crystal, space group, system, measured, theory, remark, result
LiCaTl2, F-43m, -, -, DFT-PBEsol, -, density 7.622 g/cm³; mean distance to the nearest neighbour 3.183 Å; lattice constant a 7.351 Å; mean distance from the Tl site to its 8 nearest neighbours 3.183 Å
cubic zirconium mononitride, -, -, "density = 7.35 g/cm³ (cubic, theoretical density), a = 4.61 Å (rock salt)", DFT-PBEsol, -, density 7.399 g/cm³; lattice constant a 4.554 Å
rhombohedral Nb2CSi, "R-3m, No. 166", -, -, DFT-PBE, -, density 6.576 g/cm³; mean distance to the nearest neighbour 2.331 Å; lattice constant a 3.178 Å; lattice constant c 19.57 Å; mean distance from the Nb site to its 3 nearest neighbours 2.184 Å
tetragonal lutetium oxychloride (LuOCl), "P4/nmm, No. 129", -, -, DFT (LDA), -, density 8.301 g/cm³; mean distance to the nearest neighbour 2.419 Å; lattice constant a 3.764 Å; lattice constant c 6.394 Å; mean distance from the Lu site to its 4 nearest neighbours 2.176 Å
cubic copper (Cu), "Fd-3m, No. 227", -, "Cu (fc cubic, Fm-3m): density = 8.96 g/cm³ (293 K)", DFT-PBE, -, density 8.216 g/cm³; mean distance to the nearest neighbour 2.526 Å; lattice constant a 6.755 Å; shortest distance from Cu to another atom 2.388 Å
cubic Sr2HgOsO6, "Fm-3m, No. 225", -, -, DFT-PBEsol, -, density 7.694 g/cm³; mean distance to the nearest neighbour 2.149 Å; lattice constant a 8.299 Å; mean distance from the Hg site to its 6 nearest neighbours 2.238 Å
orthorhombic GaAl6SbAs6, "Imm2, No. 44", -, -, DFT-PBE, -, density 3.890 g/cm³; mean distance to the nearest neighbour 2.504 Å; lattice constant a 4.110 Å; lattice constant b 4.110 Å; lattice constant c 40.57 Å; mean distance from the Sb site to its 4 nearest neighbours 2.635 Å
orthorhombic InYSb2N4, "Pmm2, No. 25", -, -, DFT-PBE, -, density 6.968 g/cm³; mean distance to the nearest neighbour 2.274 Å; lattice constant a 4.833 Å; lattice constant b 4.856 Å; lattice constant c 5.110 Å; mean distance from the Sb site to its 3 nearest neighbours 2.320 Å
rhombohedral Zr2CO, "R-3m, No. 166", -, -, DFT-PBE, -, density 6.860 g/cm³; mean distance to the nearest neighbour 2.305 Å; lattice constant a 3.287 Å; lattice constant c 16.33 Å; mean distance from the Zr site to its 6 nearest neighbours 2.337 Å
MgZnSe2, R3m, -, -, DFT-PBEsol, -, density 4.237 g/cm³; mean distance to the nearest neighbour 2.474 Å; lattice constant a 4.086 Å; lattice constant c 20.14 Å; mean distance from the Se site to its 4 nearest neighbours 2.508 Å
orthorhombic Y2AlN3, "Immm, No. 71", -, -, DFT-r2SCAN, -, density 5.362 g/cm³; mean distance to the nearest neighbour 2.231 Å; lattice constant a 3.249 Å; lattice constant b 4.815 Å; lattice constant c 9.771 Å; mean distance from the Y site to its 6 nearest neighbours 2.385 Å
monoclinic PtRuNi2Si4, "Pm, No. 6", -, -, DFT-PBE, -, density 8.123 g/cm³; mean distance to the nearest neighbour 2.360 Å; lattice constant a 5.450 Å; lattice constant b 3.195 Å; lattice constant c 6.175 Å; β of the conventional cell 90.47 °
hexagonal ordered Ge0.5Si0.5C, "P63mc, No. 186", -, -, DFT-PBEsol, -, density 4.631 g/cm³; mean distance to the nearest neighbour 1.908 Å
orthorhombic InB7N8, "Amm2, No. 38", -, -, rev-vdW-DF2, -, density 3.222 g/cm³; mean distance to the nearest neighbour 1.482 Å; lattice constant a 2.596 Å; lattice constant b 12.82 Å; lattice constant c 9.373 Å; mean distance from the In site to its 3 nearest neighbours 1.910 Å
alpha-MnTe, P63/mmc, -, "density = 6 g/cm³ (hexagonal, 298 K), a = 4.143 Å (α, NiAs type, 293 K)", DFT-PBE, not the ground state, density 6.657 g/cm³; mean distance to the nearest neighbour 2.849 Å; lattice constant a 4.222 Å; lattice constant c 5.898 Å; mean distance from the Mn site to its 8 nearest neighbours 2.874 Å
cubic thallium lead iodide (TlPbI3), "Pm-3m, No. 221", -, TlPbI3 (Cmcm): density = 6.44 g/cm³ (X-ray density from unit cell), DFT-r2SCAN, -, density 5.301 g/cm³; mean distance to the nearest neighbour 3.403 Å; lattice constant a 6.285 Å; mean distance from the Tl site to its 12 nearest neighbours 4.444 Å
ZrHf2SiO8, Pm, -, -, DFT-r2SCAN, -, density 7.361 g/cm³; mean distance to the nearest neighbour 1.949 Å; lattice constant a 4.654 Å; lattice constant b 3.124 Å; lattice constant c 9.380 Å; β of the conventional cell 91.53 °
B1 magnesium selenide, -, under uniaxial strain of +1.5% in the [110] direction, "unstrained MgSe (rock salt, Fm-3m): density = 4.2 g/cm³", DFT-PBE, -, density 4.070 g/cm³; mean distance to the nearest neighbour 2.744 Å; shortest distance from Se to its first shell of neighbours 2.744 Å; longest distance from Se to its first shell of neighbours 2.771 Å; mean transverse strain -0.325 %
BiAlO3, Imma, -, "BiAlO3 (perovskite, R3c): density = 8.201 g/cm³ (from unit-cell volume)", DFT-r2SCAN, -, density 8.753 g/cm³; mean distance to the nearest neighbour 2.015 Å; lattice constant a 5.326 Å; lattice constant b 7.527 Å; lattice constant c 5.375 Å; mean distance from the Bi site to its 5 nearest neighbours 2.427 Å
tetragonal Bi2CdS4, "I-42d, No. 122", -, -, DFT-PBE, -, density 5.772 g/cm³; mean distance to the nearest neighbour 2.633 Å; lattice constant a 9.575 Å; lattice constant c 8.266 Å; mean distance from the Bi site to its 6 nearest neighbours 2.859 Å
trigonal ordered Sn0.875Si0.125, "P3m1, No. 156", -, -, DFT-PBEsol, -, density 5.439 g/cm³; mean distance to the nearest neighbour 2.741 Å; lattice constant a 4.517 Å; lattice constant c 14.85 Å; mean distance from the Sn site to its 4 nearest neighbours 2.785 Å
tetragonal BiTaSe4, "I41/a, No. 88", -, -, DFT-PBE, -, density 6.893 g/cm³; mean distance to the nearest neighbour 2.526 Å; lattice constant a 6.618 Å; lattice constant c 15.53 Å; shortest distance from Bi to another atom 3.021 Å
CaLaAlO4, I4mm, -, -, DFT-PBEsol, -, density 5.365 g/cm³; mean distance to the nearest neighbour 2.042 Å; lattice constant a 3.701 Å; lattice constant c 12.20 Å; mean distance from the Ca site to its 9 nearest neighbours 2.554 Å
cubic CoPtNi6, "Fm-3m, No. 225", -, -, DFT-PBEsol, -, density 11.34 g/cm³; mean distance to the nearest neighbour 2.503 Å; lattice constant a 7.080 Å; mean distance from the Co site to its 12 nearest neighbours 2.503 Å